Computed values

According to r2SCAN, Pr$_{4}$Pt$_{3}$Te in #63 has a volume per atom of 26.8 Å^3/atom. According to r2SCAN+rVV10, LiBiBr$_{4}$ in #12 has a volume per atom of 29.9 Å^3/atom. According to HSEsol, ordered AgMg$_{2}$In$_{0.125}$Ga$_{0.875}$Te$_{4}$ in #121 has a volume per atom of 31.6 Å^3/atom. At the r2SCAN+rVV10 level, BaPtBi2 in P4/nmm shows a volume per atom of 31.1 Å^3/atom.